Simulation summary

| Compound | Case | Method | Remark | Core-level Cu 2p3/2 binding energy (from the Fermi level, calibrated to one measured line) [eV] | Core-level Cu 2p3/2 binding-energy shift (relative to the substrate's own line) [eV] | Initial-state part of the Cu 2p3/2 shift (relative to the substrate's own line) [eV] | Final-state (screening) part of the Cu 2p3/2 shift (relative to the substrate's own line) [eV] |
|---|---|---|---|---|---|---|---|
| adsorbate-free Cu(111) | surface Cu atom (bonded to 9 Cu, and to O of the adsorbate; 0.1 Å above the adsorbate-free surface's top heavy atom; one of 4 alike) beside intact adsorbed O3, surface coverage 1.14 nm⁻² | r²SCAN ΔSCF on r²SCAN+rVV10 geometries | at best metastable, as a reacted form is lower | 932.38 | -0.42 | -0.40 | -0.02 |